DFT results

formula  symmetry  system  functional  bulk modulus B [GPa]  observed
tetragonal KNa3Mg4Sb4  #107  -  DFT-PBEsol  28  -
cubic BN  -  at p = 4 GPa  DFT-PBEsol  400  BN (c-BN, F-43m) at ambient pressure: bulk modulus 398.6 GPa
B2 CsCl  -  at p = 3 GPa  PET-OMAD-S (machine-learned potential)  33  CsCl (CsCl type, Pm-3m) at ambient pressure: bulk modulus 18.22 GPa (single crystal, 286 K, adiabatic, ultrasonic pulse)
cubic RhCuAl  #216  -  DFT-r2SCAN  150  -
rhombohedral InAlO3  #160  -  PET-OMAD-S+D3(BJ) (machine-learned potential)  199  -
trigonal HfMoC  #156  -  DFT-r2SCAN  222  -
AgPdSn2  P-3m1  -  DFT-r2SCAN  85  -
rock salt SrO  #225  -  DFT-PBEsol  94  bulk modulus 91 GPa (NaCl type, mean cation polyhedral modulus, equals crystal's by symmetry)